A Ga atom (bonded to 4 O; to 5 O without the defect; 3.25 Å from the defect) at interstitial H (charge -1; as a hydroxyl; nearest metals Ga at 2.5 Å, In at 2.8 Å, Zn at 3.1 Å, Ga at 3.2 Å and Zn at 5.4 Å) in amorphous InGaZnO4 with a low mass density of 5.24 g cm⁻³ was studied in LAK on r²SCAN geometries (remark: such values missed their lab check; a learned potential made the glass; it may ionize in a larger cell; metals trap two of the electrons, and in HSE06 such forms are almost never as stable as charge +1; includes a lasting rearrangement of the glass; the sign means little, as η is near 1), where its gallium-71 quadrupolar coupling C_Q equals 22.0 MHz.